At the TASK level, Sc₂TiNbGe₂ (scandium titanium niobium germanide) (P4̄m2) shows a mean density of states in a window of roughly ±0.2 eV centred on E_F of 0.618 states/eV per atom.
At the WC level, the (110) surface of Ti2Ag5 (I4/mmm) (8.2 Å film) shows a mean density of states in a window of roughly ±0.2 eV centred on E_F of 0.756 states/eV per atom.
According to BEEF-vdW, the (101̄0) surface plane of Rh-Ni-Zn compound Rh₂NiZn₃ (P3̄m1) (3.6 Å film) has a mean density of states in a window of roughly ±0.2 eV centred on E_F of 1.357 states/eV per atom.
At the HSE level, the (101̄0) surface plane of Mg-Mn-Ga compound Mg₆MnGa₂ (P6̄2m) (20.8 Å film) (remark: not the ground state) shows a mean density of states in a window of roughly ±0.2 eV centred on E_F of 0.392 states/eV per atom, a spin polarization near E_F of -13.80 % and a maximum local spin moment of 4.480 Bohr magnetons.
At the r2SCAN+rVV10 level, the (100) surface plane of YNiP₂ (yttrium nickel phosphide) (I4̄m2) (3.8 Å film) shows a mean density of states in a window of roughly ±0.2 eV centred on E_F of 0.422 states/eV per atom.
According to r2SCAN+SOC, the (010) surface plane of Au-Ag-Al compound AuAg₄Al (Cmmm) (18.8 Å film) has a mean density of states in a window of roughly ±0.2 eV centred on E_F of 0.310 states/eV per atom.
According to r2SCAN+D3(BJ), a two-dimensional structure of OsO₂Cl₂ (I4/mmm) (2 layers) (remark: doubtful) has a mean density of states in a window of roughly ±0.2 eV centred on E_F of 0.584 states/eV per atom, a spin polarization near E_F of -44.81 % and a maximum local spin moment of 0.424 Bohr magnetons.
According to r²SCAN, the (100) surface plane of rutile-type RuO₂ (11.2 Å film) has a mean density of states in a window of roughly ±0.2 eV centred on E_F of 0.549 states/eV per atom.
According to WC, a slab model of the (110) surface of Sr-Mg-Au compound Sr₂MgAu (about 8 Å thick (on the ordered crystal's own axes), with Ag for the outermost Au) (remark: doubtful) has a mean density of states in a window of roughly ±0.2 eV centred on E_F of 0.874 states/eV per atom.
According to PBEsol+SOC, the (11-20) surface of IrCo (P-6m2) (5.3 Å film) has a mean density of states in a window of roughly ±0.2 eV centred on E_F of 1.445 states/eV per atom, a maximum local spin moment of 1.822 Bohr magnetons and a largest single-atom μ_orb (magnitude) of 0.135 Bohr magnetons.
At the vdW-DF3-opt1 level, the (100) surface plane of Ta₂WB₂ (tantalum tungsten boride) (P4/mbm) (9.1 Å film) shows a mean density of states in a window of roughly ±0.2 eV centred on E_F of 0.535 states/eV per atom.
According to HSE, the (112̄0) surface plane of Ti₄C₂SbP (P6̄m2) (6.3 Å film) has a mean density of states in a window of roughly ±0.2 eV centred on E_F of 0.377 states/eV per atom.